Simulation summary

The (010) surface plane of Hf2 Pb3 S7 (space group Pnma, No. 62) was studied in r2SCAN+rVV10, where its ionization potential equals 5.29 eV. Within HSEsol, ordered Cd0.5Zn0.5P2 (space group P4_1, No. 76) (remark: without LO-TO splitting) is found to have a highest zone-center phonon of 495 cm-1. Within DFT-r2SCAN, the (110) surface plane of Ag1 Sc1 Se2 (space group Fd-3m, No. 227) is found to have a surface energy of 0.52 J/m2. Al replacing Mg in gamma-Mg2GeO4 was studied in the study of a defect (r2SCAN, against HSE06's band edges, with one trapped carrier's self-interaction removed), where its defect's formation energy in mid-gap, under the growth that favours it equals -0.57 eV. Ga1 O6 Sb1 Sr2 (space group I4/m, No. 87) was studied in DFT-HSE06, where its formation energy equals -2.28 eV/atom. Y5Sn2Te5 (space group I4/mmm) was studied in DFT-r2SCAN, where its ratio of the second-greatest to the greatest of the three principal plasma energies equals 1, its share of sunlight that a flat surface absorbs equals 55 %, its transmittance of daylight through a film 200 nm thick equals 0.00 %, its plasmonic quality −ε1/ε2 at 555 nm equals 0.00, its reflectance at 555 nm equals 27 % and its contrast of the reflectance between polarisations at 555 nm equals 7 points. Within PBEsol, with the gap widened to HSE06's, S2 Y1 (space group C2/m, No. 12) is found to have an electronic permittivity with the gap widened to HSE06's of 6.0 and a static permittivity with the gap widened to HSE06's of 11.3. Within r2SCAN+rVV10, the (102) surface of Ca3PbSe4 (space group I4/mmm) is found to have a surface energy of 0.65 J/m2. Within r2SCANh, Mg2 O8 Ti3 (space group Pmn2_1, No. 31) is found to have a static dielectric constant of 30.0. PbSb2O6-type CaSb2O6 (temperature: 300) was studied in DFT-r2SCAN, where its lattice thermal conductivity in its best direction at 300 K by the Boltzmann equation in r2SCAN equals 16.66 W/(m K), its mean lattice thermal conductivity with one isotope of each element at 300 K by the Boltzmann equation in r2SCAN equals 13.31 W/(m K), its share of the heat-carrying phonons' scattering that is by four-phonon collisions at 300 K by the Boltzmann equation in r2SCAN equals 4.0 %, its free path beyond which half of the heat is carried at 300 K by the Boltzmann equation in r2SCAN equals 44.8 nm, its lattice thermal conductivity along a at 300 K by the Boltzmann equation in r2SCAN equals 16.66 W/(m K) and its lattice thermal conductivity along b at 300 K by the Boltzmann equation in r2SCAN equals 16.66 W/(m K). The (0001) surface plane of Al2 N10 Si2 Ti5 (space group P-3m1, No. 164) was studied in DFT-r2SCAN, where its work function equals 3.15 eV. TlPb4LaSe6 (space group I41/amd) (temperature: 300) was studied in r2SCAN+rVV10, where its lattice thermal conductivity in its best direction at 300 K by the Boltzmann equation in r2SCAN equals 1.17 W/(m K), its mean lattice thermal conductivity with one isotope of each element at 300 K by the Boltzmann equation in r2SCAN equals 1.05 W/(m K), its share of the heat-carrying phonons' scattering that is by four-phonon collisions at 300 K by the Boltzmann equation in r2SCAN equals 16.1 %, its free path beyond which half of the heat is carried at 300 K by the Boltzmann equation in r2SCAN equals 3.6 nm, its lattice thermal conductivity along a at 300 K by the Boltzmann equation in r2SCAN equals 1.17 W/(m K) and its lattice thermal conductivity along b at 300 K by the Boltzmann equation in r2SCAN equals 1.17 W/(m K). Within r2SCAN+rVV10, the (012) surface plane of F1 H1 O1 (space group P2_12_12_1, No. 19) is found to have a surface energy of 0.18 J/m2. Ag2 K1 S4 Sb1 (space group I-42m, No. 121) was studied in DFT-HSE06, where its calculated band gap equals 1.41 eV. Co3RhSn3Ge3Te6 (space group R-3) (temperature: 300, bands: hse06, carriers: electrons, doping: 19) was studied in perturbation theory (r2SCAN), where its electronic permittivity, as AMSET was given it equals 21.6. Cu9Be4AuSi4B2S20 (space group I-4) was studied in DFT-HSE06, where its calculated band gap equals 2.92 eV. The (0001) surface of Cs2Au6Br (space group P-3) was studied in r2SCAN+rVV10, where its work function equals 4.20 eV. anatase (TiO2) was studied in DD-RSH-CAM, where its calculated excess of the least direct gap over the band gap by DD-RSH-CAM equals 0.40 eV. Within DFT-r2SCAN, Zr2NbBeB5 (space group Amm2) is found to have a phonon-limited resistivity at 300 K along the best direction in r2SCAN of 8.55 μΩ cm. Ge1 Pt1 S1 (space group Pca2_1, No. 29) (temperature: 300) was studied in Boltzmann equation in the hybrid HSE06, where its mean lattice thermal conductivity in HSE06 at 300 K equals 27.5 W/(m K), its lattice thermal conductivity in its worst direction at 300 K by the Boltzmann equation in HSE06 equals 23.35 W/(m K), its ratio of the best direction's lattice thermal conductivity to the worst's at 300 K by the Boltzmann equation in HSE06 equals 1.34, its mean width of the phonons, as a share of their frequency, at 300 K by the Boltzmann equation in HSE06 equals 0.25 % and its share of the lattice thermal conductivity that is tunnelling between modes at 300 K by the Boltzmann equation in HSE06 equals 0.18 %. C8 Mg1 Si8 (space group R-3m, No. 166) was studied in DFT-HSE06, where its complexity factor of the holes in HSE06 equals 1.9, its hole mass in HSE06, in the lightest direction equals 0.42 mₑ, its hole mass in HSE06, in the heaviest direction equals 2.50 mₑ, its least vertical distance from the holes' band to the next, near its edge, in HSE06 equals 0.56 eV, its assured complexity factor of the holes in HSE06 equals 1.9 and its assured density-of-states mass of the holes in HSE06 equals 1.43 mₑ. Within Meep, on r2SCAN, UB12 (space group Fm-3m) is found to have a wire-grid extinction ratio at 365 nm of 31.5 dB and a wire-grid transmittance at 365 nm of 66 %. Within DFT-PBEsol, Bi3 Ca3 Na1 (space group R3c, No. 161) is found to have a bulk modulus of 32 GPa. Within DFT-r2SCAN, the (011) surface of Zn12GaAl3Sb8Te10 (space group P1) (remark: may be polar) is found to have a surface energy of 0.42 J/m2. The (211) surface plane of Al1 Ge1 Ru2 (space group Fm-3m, No. 225) was studied in DFT-r2SCAN, where its surface energy equals 2.25 J/m2. Within r2SCAN+DMFT at 600 K, paramagnetic, with an assumed rate for phonons, La4Ni3O10 (space group I4/mmm) is found to have a resistivity at 600 K by DMFT of 426 μΩ cm and a Seebeck coefficient at 600 K by DMFT of -17 μV/K. GaO (space group P63/mmc) was studied in DFT-r2SCAN, where its bulk modulus equals 72 GPa. Within DFT-r2SCAN, Hg2 In4 Pb3 (space group P-3m1, No. 164) is found to have a bulk modulus of 35 GPa. As4 Cu1 Ga1 Si2 (space group I-42m, No. 121) was studied in DFT-HSE06, where its calculated band gap equals 0.59 eV. Co1 Fe4 Rh1 (space group P3m1, No. 156) was studied in DFT-r2SCAN, where its formation energy equals -0.16 eV/atom. Within DFT-r2SCAN, C1 Mn1 N2 (space group P6_3/mmc, No. 194) is found to have a bulk modulus of 103 GPa. The (10-1) surface of Cs4Te3O9 (space group C2) was studied in DFT-r2SCAN, where its ionization potential equals 5.30 eV.